DFT results

intermetallic FePt6Zn in #123 by MACE-MPA-0 (machine-learned potential) -> Voigt–Reuss–Hill shear modulus 82.34 GPa, isotropic Young's modulus in the Voigt–Reuss–Hill (VRH) scheme 220.0 GPa, single-crystal elastic constant C11 299.7 GPa, single-crystal elastic constant C12 181.5 GPa, single-crystal elastic constant C13 188.2 GPa, single-crystal elastic constant C33 297.8 GPa
Bi4P2Se3 in #164 by MACE-MPA-0+D3(BJ) (machine-learned potential) -> Voigt–Reuss–Hill shear modulus 15.44 GPa, isotropic Young's modulus in the Voigt–Reuss–Hill (VRH) scheme 41.54 GPa, single-crystal elastic constant C11 72.71 GPa, single-crystal elastic constant C12 33.19 GPa, single-crystal elastic constant C13 36.12 GPa, single-crystal elastic constant C33 51.94 GPa
intermetallic RuNiPt6 in #139 by MACE-MPA-0 (machine-learned potential) -> Voigt–Reuss–Hill shear modulus 78.74 GPa, isotropic Young's modulus in the Voigt–Reuss–Hill (VRH) scheme 214.8 GPa, single-crystal elastic constant C11 338.8 GPa, single-crystal elastic constant C12 230.4 GPa, single-crystal elastic constant C13 222.6 GPa, single-crystal elastic constant C33 341.9 GPa
intermetallic MnGa2 in #123 by PET-OMat-S (machine-learned potential) -> Voigt–Reuss–Hill shear modulus 68.43 GPa, isotropic Young's modulus in the Voigt–Reuss–Hill (VRH) scheme 167.0 GPa, single-crystal elastic constant C11 225.6 GPa, single-crystal elastic constant C12 -5.19 GPa, single-crystal elastic constant C13 45.78 GPa, single-crystal elastic constant C33 294.2 GPa
intermetallic Ti4Pd3Au in #6 by MACE-MPA-0 (machine-learned potential) -> Voigt–Reuss–Hill shear modulus 37.90 GPa, isotropic Young's modulus in the Voigt–Reuss–Hill (VRH) scheme 104.0 GPa, Voigt-Reuss-Hill Poisson ratio ν_VRH 0.372, polycrystalline longitudinal elastic wave velocity v_l 4.524 km/s, transverse acoustic velocity v_T in polycrystalline form 2.040 km/s, Debye characteristic temperature from elastic data 271.1 K
intermetallic ScPd2Al3 in #191 by PET-OMat-S (machine-learned potential) -> Voigt–Reuss–Hill shear modulus 58.39 GPa, isotropic Young's modulus in the Voigt–Reuss–Hill (VRH) scheme 150.2 GPa, single-crystal elastic constant C11 177.0 GPa, single-crystal elastic constant C12 69.68 GPa, single-crystal elastic constant C13 84.64 GPa, single-crystal elastic constant C33 239.3 GPa
molybdenum oxide (MoO2) in #205, with the lattice vectors of RuO2 by MACE-MPA-0 (machine-learned potential) -> Voigt–Reuss–Hill shear modulus 109.2 GPa, isotropic Young's modulus in the Voigt–Reuss–Hill (VRH) scheme 299.6 GPa, single-crystal elastic constant C11 519.0 GPa, single-crystal elastic constant C12 321.4 GPa, single-crystal elastic constant C44 116.8 GPa, Voigt-Reuss-Hill Poisson ratio ν_VRH 0.371
vanadium zinc tin carbide (V4ZnSnC2) in #187 by PET-OMat-S (machine-learned potential) -> Voigt–Reuss–Hill shear modulus 91.11 GPa, isotropic Young's modulus in the Voigt–Reuss–Hill (VRH) scheme 225.7 GPa, single-crystal elastic constant C11 274.0 GPa, single-crystal elastic constant C12 85.80 GPa, single-crystal elastic constant C13 83.17 GPa, single-crystal elastic constant C33 246.1 GPa